At the transition-state theory on HSE06-D3(BJ)//r2SCAN+rVV10 with a CCSD(T) cluster correction level, the etch step (*N)2SiF2 + HF(g) → (*N)SiF3 + *NH (HF breaking the Si-N back bond; once the site has reacted with 1 HF) on a-Si3N4 with 4.3 NH2/nm² and 4.3 NH/nm² (Si site, starting coordination 2 F (1.59, 1.61 Å) + 2 N (1.73, 1.75 Å), rupture of the 1.73 Å bond, lateral cell area 1.16 nm²) (remark: r2SCAN+rVV10 missed its lab check on barriers; a proton is already shared or passed in the adsorbed state; its edge-sharing tetrahedra may be unusually reactive; one patch of a glass that a learned potential made; one site of one small amorphous model; the surface is metastable, as it has a lower form) shows a log10 of the forward rate constant (s⁻¹) at 25 °C, starting from the adsorbed reactant of -12.8, a log10 of the forward rate constant (s⁻¹) at 250 °C, starting from the adsorbed reactant of -1.7 and a log10 of the forward rate constant (s⁻¹) at 600 °C, starting from the adsorbed reactant of 4.2.
At the transition-state theory on HSE06-D3(BJ)//r2SCAN+rVV10 with a ωB97M-V cluster correction level, the reaction O-SiH2(OH)* + H2O → O-SiH(OH)2* + H2 (co-reactant's ligand exchange; following O-H* + SiH2(NEt2)2 → O-SiH2(NEt2)* + HNEt2 and then O-SiH2(NEt2)* + H2O → O-SiH2(OH)* + HNEt2; the grafted Si is bonded to one O of the surface) on hydroxylated α-cristobalite SiO2(101) (single silanols, 4.9 OH/nm²) (calculated in a cell of 1.63 square nanometers) (remark: r2SCAN+rVV10 missed its lab check on barriers; a higher saddle may lie on the way) shows a log_10 k(300 °C) for barrier crossing by the adsorbed reactant (k in s⁻¹) of -2.7 and a log_10 k(400 °C) for barrier crossing by the adsorbed reactant (k in s⁻¹) of -0.7.